{"compound": "C₂₄H₂₂CuN₄O₁₀S₂", "space_group": "No. 2", "method": "r²SCAN+rVV10", "magnetization [T]": 0.020}
{"compound": "calcium gold germanide (Ca₂Au₅Ge₃)", "space_group": "No. 72", "method": "r2SCAN meta-GGA", "resistivity–mean free path product along the worst axis [×10⁻¹⁶ Ω m²]": 29.8}
{"compound": "Y2MnAuC", "space_group": "P4/mmm", "method": "r2SCAN meta-GGA", "magnitude of ms(Mn) with SOC [μB]": 3.03}
{"compound": "Sc₃Pt₂Ga₃ intermetallic", "space_group": "No. 189", "method": "r2SCAN meta-GGA", "imaginary part of the dielectric constant due to interband transitions at 0.5 eV": 62, "imaginary part of the dielectric constant due to interband transitions at 0.75 eV": 43, "imaginary part of the dielectric constant due to interband transitions at 1 eV": 55, "imaginary part of the dielectric constant due to interband transitions at 1.25 eV": 43, "imaginary part of the dielectric constant due to interband transitions at 1.5 eV": 29, "imaginary part of the dielectric constant due to interband transitions at 2 eV": 18}